Within r2SCAN ΔSCF, an Y–Hf defect pair (Y_Zr–Hf_Zr) in monoclinic zirconium dioxide (#14) (charge -1, atom: Y with 7 O at 2.17 to 2.35 Å, part of the defect) (remark: such values missed their lab check, which had only other elements) is found to have an Y 3d BE shift referenced to the yttrium-on-zirconium defect with charge -1 of 0.02 eV, an initial-state contribution to the Y 3d core-level shift relative to substitutional Y on the Zr site in charge state -1 of 0.02 eV and a final-state contribution to the Y 3d core-level shift relative to Y on the Zr site in charge state -1 of 0.00 eV.
A vacancy–Y defect pair (Va_O–Y_La) in A-type lanthana (charge -2, on the O site with 6 La at 2.73 Å, atom: Y with 5 O at 2.22 to 2.53 Å, part of the defect) was studied in PBEsol ΔSCF on r2SCAN geometries (remark: such values missed their lab check, which had only other elements; less sure, as charge may have moved towards the hole), where its Y 3d BE shift referenced to the yttrium-on-lanthanum defect with charge 0 equals -1.35 eV.
Within r2SCAN ΔSCF, an Y–C defect pair (Y_Al–C_Al) in sapphire (aluminum oxide) (charge +1, atom: Y with 6 O at 1.99 to 2.38 Å and 1 C at 3.12 Å, part of the defect) (remark: such values missed their lab check, which had only other elements) is found to have an Y 3d BE shift referenced to the yttrium-on-aluminum defect with charge 0 of 0.29 eV, an initial-state contribution to the Y 3d core-level shift relative to substitutional Y on the Al site in charge state 0 of 0.26 eV and a final-state contribution to the Y 3d core-level shift relative to Y on the Al site in charge state 0 of 0.03 eV.
A Si–F defect pair (Si_Y–F_O) in cubic yttria (charge -2, on the Y site with 6 O at 2.25 to 2.33 Å, atom: Y with 1 F at 2.19 Å and 5 O at 2.19 to 2.41 Å, 2.2 Å from the defect) was studied in PBEsol ΔSCF on r2SCAN geometries (remark: such values missed their lab check, which had only other elements; less sure, as charge may have moved towards the hole), where its Y 3d binding energy shift with respect to the corresponding site in the pristine bulk equals -0.65 eV and its Y 3d XPS chemical shift vs. the mean of all yttrium sites in the defect-free crystal equals -0.57 eV.